Compound & Space group & Method & Remark & Result \\
\hline
potassium manganese trichloride (KMnCl$_3$) & No. 127 & r²SCAN+U and HSE06 & - & clamped-ion dielectric permittivity ε(∞) 2.95; ε$_{ionic}$ 10.5; index of refraction (n) 1.72; birefringence Δn 0.005; reflectance R (hν < E$_g$) 0.070; electronic polarisability 11.8 Å³ per formula unit \\
As$_2$OSr$_4$ & No. 139 & hybrid DFT (HSE06) & - & clamped-ion dielectric permittivity ε(∞) 6.58; index of refraction (n) 2.57; birefringence Δn 0.085; reflectance R (hν < E$_g$) 0.193; electronic polarisability 29.5 Å³ per formula unit \\
AgAuAl2Te4 & #121 & r²SCAN and r²SCAN+rVV10 & - & clamped-ion dielectric permittivity ε(∞) 8.89; ε$_{ionic}$ 2.46; index of refraction (n) 2.98; birefringence Δn 0.102; reflectance R (hν < E$_g$) 0.248; electronic polarisability 41.4 Å³ per formula unit \\
BaIr$_4$S$_8$ & No. 12 & hybrid DFT (HSE06) & - & clamped-ion dielectric permittivity ε(∞) 10.4; index of refraction (n) 3.23; birefringence Δn 0.215; reflectance R (hν < E$_g$) 0.278; electronic polarisability 43.5 Å³ per formula unit \\
Al$_{14}$Mg$_3$O$_{24}$ & No. 8 & hybrid DFT (HSE06) & - & clamped-ion dielectric permittivity ε(∞) 2.90; index of refraction (n) 1.70; birefringence Δn 0.011; reflectance R (hν < E$_g$) 0.068; electronic polarisability 35.6 Å³ per formula unit \\
iridium sesquisulfide (Ir$_2$S$_3$) & No. 60 & DFT (r2SCAN) & - & clamped-ion dielectric permittivity ε(∞) 16.4; ε$_{ionic}$ 1.12; index of refraction (n) 4.05; birefringence Δn 0.247; reflectance R (hν < E$_g$) 0.365; electronic polarisability 15.8 Å³ per formula unit \\
aluminium niobate (AlNbO$_4$) & No. 13 & hybrid DFT (HSE06) & - & clamped-ion dielectric permittivity ε(∞) 4.39; index of refraction (n) 2.09; birefringence Δn 0.166; reflectance R (hν < E$_g$) 0.125; electronic polarisability 7.62 Å³ per formula unit \\
weberite-type Ag$_2$CrF$_7$Mg & - & r²SCAN+U and HSE06 & has imaginary modes & clamped-ion dielectric permittivity ε(∞) 2.46; index of refraction (n) 1.57; birefringence Δn 0.011; reflectance R (hν < E$_g$) 0.049; electronic polarisability 11.2 Å³ per formula unit; frequency of the highest polar LO mode 632 1/cm \\